Simulation summary

bare Ru(0001), surface Ru atom (bonded to 9 Ru, and to N of the adsorbate; 0.1 Å above the adsorbate-free surface's top heavy atom; one of 2 alike) beside the adsorbed product of the step SiMe3(NMe2) → SiMe3* + NMe2*, coverage 0.99 per nm²; r2SCAN ΔSCF on r2SCAN+rVV10 geometries (remark: its lab check passed, but had no case like this; the product may have lower forms); Ru 3d5/2 binding energy (referenced to the Fermi level, calibrated to one measured line): 279.80 eV; Ru 3d5/2 relative binding energy (substrate line set to zero): -0.19 eV; initial-state contribution to the substrate-referenced ruthenium 3d5/2 binding-energy shift: -0.15 eV; relaxation contribution to the Ru 3d5/2 chemical shift with respect to the substrate peak: -0.04 eV